{"compound": "ZrOSe", "space_group": "P4/nmm, tetragonal", "method": "DFT-r2SCAN", "modulus of the oxygen nuclear quadrupole coupling e²Qq/h [MHz]": 1.01, "max. NQR freq. (O) [MHz]": 0.304, "electric field gradient V_zz at Se [×10²¹ V/m²]": -1.06, "asymmetry parameter of the electric field gradient at Se": 0.00}
{"compound": "HfPt5Zn2", "space_group": "I4/mmm, tetragonal", "method": "DFT-r2SCAN", "modulus of the zinc nuclear quadrupole coupling e²Qq/h [MHz]": 5.18, "max. NQR freq. (Zn) [MHz]": 1.56}
{"compound": "scheelite-type UGeO4", "method": "r2SCAN+U", "modulus of the oxygen nuclear quadrupole coupling e²Qq/h [MHz]": 5.87, "max. NQR freq. (O) [MHz]": 1.72}
{"compound": "MnRuAs", "space_group": "Pnma, orthorhombic", "method": "DFT-r2SCAN", "modulus of the ruthenium nuclear quadrupole coupling e²Qq/h [MHz]": 34.0, "max. NQR freq. (Ru) [MHz]": 9.63, "electric field gradient V_zz at As [×10²¹ V/m²]": 8.99, "asymmetry parameter of the electric field gradient at As": 0.57, "modulus of the arsenic nuclear quadrupole coupling e²Qq/h [MHz]": 67.6, "max. NQR freq. (As) [MHz]": 35.5}
{"compound": "strontium metaniobate", "space_group": "C2/m, monoclinic", "method": "DFT-r2SCAN", "modulus of the niobium nuclear quadrupole coupling e²Qq/h [MHz]": 27.6, "max. NQR freq. (Nb) [MHz]": 4.58}
{"compound": "Mg2NiRhSb2", "space_group": "Ibam, orthorhombic", "method": "DFT-r2SCAN", "modulus of the nickel nuclear quadrupole coupling e²Qq/h [MHz]": 9.05, "max. NQR freq. (Ni) [MHz]": 4.73, "electric field gradient V_zz at Rh [×10²¹ V/m²]": -3.40, "asymmetry parameter of the electric field gradient at Rh": 0.70, "electric field gradient V_zz at Sb [×10²¹ V/m²]": -14.5, "asymmetry parameter of the electric field gradient at Sb": 0.15}
{"compound": "ScZrCo2", "space_group": "P4/mmm, tetragonal", "method": "DFT-r2SCAN", "modulus of the zirconium nuclear quadrupole coupling e²Qq/h [MHz]": 3.23, "max. NQR freq. (Zr) [MHz]": 0.969, "electric field gradient V_zz at Co [×10²¹ V/m²]": -0.44, "asymmetry parameter of the electric field gradient at Co": 0.33, "modulus of the cobalt nuclear quadrupole coupling e²Qq/h [MHz]": 4.51, "max. NQR freq. (Co) [MHz]": 0.955}
{"compound": "KZn2(BO3)Cl2", "space_group": "R32, rhombohedral", "method": "DFT-r2SCAN", "modulus of the zinc nuclear quadrupole coupling e²Qq/h [MHz]": 1.50, "max. NQR freq. (Zn) [MHz]": 0.449, "electric field gradient V_zz at B [×10²¹ V/m²]": 2.57, "asymmetry parameter of the electric field gradient at B": 0.00, "modulus of the boron nuclear quadrupole coupling e²Qq/h [MHz]": 2.52, "max. NQR freq. (B) [MHz]": 1.26}
{"compound": "Li2EuSiO4", "space_group": "P3_121, trigonal", "method": "DFT-r2SCAN", "modulus of the europium nuclear quadrupole coupling e²Qq/h [MHz]": 283, "max. NQR freq. (Eu) [MHz]": 75.8, "electric field gradient V_zz at Si [×10²¹ V/m²]": 0.89, "asymmetry parameter of the electric field gradient at Si": 0.65}
{"compound": "LaInTeO6", "space_group": "P-31c", "method": "DFT-r2SCAN", "modulus of the indium nuclear quadrupole coupling e²Qq/h [MHz]": 126, "max. NQR freq. (In) [MHz]": 20.9, "electric field gradient V_zz at Te [×10²¹ V/m²]": 1.96, "asymmetry parameter of the electric field gradient at Te": 0.00, "electric field gradient V_zz at O [×10²¹ V/m²]": 10.1, "asymmetry parameter of the electric field gradient at O": 0.61}
{"compound": "LiPdAlF6", "space_group": "P-31c, trigonal", "method": "DFT-r2SCAN", "modulus of the aluminum nuclear quadrupole coupling e²Qq/h [MHz]": 0.718, "max. NQR freq. (Al) [MHz]": 0.215, "electric field gradient V_zz at F [×10²¹ V/m²]": 9.17, "asymmetry parameter of the electric field gradient at F": 0.62}
{"compound": "Ti2Ni3Al", "space_group": "Cmmm, orthorhombic", "method": "DFT-r2SCAN", "modulus of the aluminum nuclear quadrupole coupling e²Qq/h [MHz]": 7.19, "max. NQR freq. (Al) [MHz]": 2.04}
{"compound": "CsGdSeS", "space_group": "P63mc", "method": "r2SCAN+rVV10", "modulus of the gadolinium nuclear quadrupole coupling e²Qq/h [MHz]": 143, "max. NQR freq. (Gd) [MHz]": 71.7, "electric field gradient V_zz at Se [×10²¹ V/m²]": 0.50, "asymmetry parameter of the electric field gradient at Se": 0.04, "electric field gradient V_zz at S [×10²¹ V/m²]": -0.35, "asymmetry parameter of the electric field gradient at S": 0.04}
{"compound": "Mg2Au5Zn", "space_group": "Pbam, orthorhombic", "method": "DFT-r2SCAN", "modulus of the zinc nuclear quadrupole coupling e²Qq/h [MHz]": 7.60, "max. NQR freq. (Zn) [MHz]": 2.13}
{"compound": "SrMgAu11", "space_group": "C2/m, monoclinic", "method": "DFT-r2SCAN", "modulus of the magnesium nuclear quadrupole coupling e²Qq/h [MHz]": 7.05, "max. NQR freq. (Mg) [MHz]": 1.91}
{"compound": "Ca2Ag3Zn2", "space_group": "C2/m, monoclinic", "method": "DFT-r2SCAN", "modulus of the zinc nuclear quadrupole coupling e²Qq/h [MHz]": 16.0, "max. NQR freq. (Zn) [MHz]": 4.78}
{"compound": "NiMnSe2", "space_group": "P4/mmm, tetragonal", "method": "r2SCAN+rVV10", "modulus of the manganese nuclear quadrupole coupling e²Qq/h [MHz]": 1.78, "max. NQR freq. (Mn) [MHz]": 0.533}
{"compound": "La2PdCuAs2O2", "space_group": "P-4m2, tetragonal", "method": "DFT-r2SCAN", "modulus of the copper nuclear quadrupole coupling e²Qq/h [MHz]": 6.04, "max. NQR freq. (Cu) [MHz]": 3.02, "electric field gradient V_zz at As [×10²¹ V/m²]": -5.60, "asymmetry parameter of the electric field gradient at As": 0.17, "modulus of the arsenic nuclear quadrupole coupling e²Qq/h [MHz]": 42.1, "max. NQR freq. (As) [MHz]": 21.1}
{"compound": "La6AsTe3S2", "space_group": "C2/m, monoclinic", "method": "r2SCAN+rVV10", "modulus of the sulfur nuclear quadrupole coupling e²Qq/h [MHz]": 0.196, "max. NQR freq. (S) [MHz]": 0.100}
{"compound": "Y2GaAs", "space_group": "Cmcm, orthorhombic", "method": "DFT-r2SCAN", "modulus of the arsenic nuclear quadrupole coupling e²Qq/h [MHz]": 23.2, "max. NQR freq. (As) [MHz]": 11.8}
{"compound": "Tl3SrMn2Cl9", "space_group": "P-3m1", "method": "r2SCAN+U+rVV10", "modulus of the manganese nuclear quadrupole coupling e²Qq/h [MHz]": 4.02, "max. NQR freq. (Mn) [MHz]": 1.21}
{"compound": "CuMoO4", "space_group": "P2/c", "method": "r2SCAN+U", "modulus of the molybdenum nuclear quadrupole coupling e²Qq/h [MHz]": 6.68, "max. NQR freq. (Mo) [MHz]": 1.85}
{"compound": "CsTl2InCl6", "space_group": "R-3, rhombohedral", "method": "r2SCAN+rVV10", "modulus of the chlorine nuclear quadrupole coupling e²Qq/h [MHz]": 19.9, "max. NQR freq. (Cl) [MHz]": 10.1}
{"compound": "neodymium oxysulfide", "space_group": "P-3m1, trigonal", "method": "DFT-r2SCAN", "modulus of the sulfur nuclear quadrupole coupling e²Qq/h [MHz]": 1.86, "max. NQR freq. (S) [MHz]": 0.931}
{"compound": "Mg2ZnGa", "space_group": "Amm2", "method": "DFT-r2SCAN", "modulus of the gallium nuclear quadrupole coupling e²Qq/h [MHz]": 32.9, "max. NQR freq. (Ga) [MHz]": 16.6}
{"compound": "Sc4As3", "space_group": "I-43d, cubic", "method": "DFT-r2SCAN", "modulus of the arsenic nuclear quadrupole coupling e²Qq/h [MHz]": 48.2, "max. NQR freq. (As) [MHz]": 24.1}
{"compound": "Ca2MnRh4As3", "space_group": "P-4m2, tetragonal", "method": "DFT-r2SCAN", "modulus of the manganese nuclear quadrupole coupling e²Qq/h [MHz]": 10.5, "max. NQR freq. (Mn) [MHz]": 3.15}
{"compound": "Ni2AlSi", "space_group": "P4/mmm, tetragonal", "method": "DFT-r2SCAN", "modulus of the aluminum nuclear quadrupole coupling e²Qq/h [MHz]": 0.950, "max. NQR freq. (Al) [MHz]": 0.285, "electric field gradient V_zz at Si [×10²¹ V/m²]": -0.32, "asymmetry parameter of the electric field gradient at Si": 0.00}
{"compound": "Pd8BBi2", "space_group": "C2/m", "method": "DFT-r2SCAN", "modulus of the bismuth nuclear quadrupole coupling e²Qq/h [MHz]": 159, "max. NQR freq. (Bi) [MHz]": 25.8}
{"compound": "RbSrNbO4", "space_group": "P21/m", "method": "DFT-r2SCAN", "modulus of the strontium nuclear quadrupole coupling e²Qq/h [MHz]": 20.2, "max. NQR freq. (Sr) [MHz]": 3.19, "electric field gradient V_zz at Nb [×10²¹ V/m²]": -10.6, "asymmetry parameter of the electric field gradient at Nb": 0.07, "modulus of the niobium nuclear quadrupole coupling e²Qq/h [MHz]": 81.8, "max. NQR freq. (Nb) [MHz]": 13.6}
{"compound": "K3NaCr2O8", "space_group": "C2/c", "method": "DFT-r2SCAN", "modulus of the chromium nuclear quadrupole coupling e²Qq/h [MHz]": 5.66, "max. NQR freq. (Cr) [MHz]": 3.05}
{"compound": "MnGe3I8", "space_group": "R-3m, rhombohedral", "method": "r2SCAN+U+rVV10", "modulus of the germanium nuclear quadrupole coupling e²Qq/h [MHz]": 1.54, "max. NQR freq. (Ge) [MHz]": 0.254}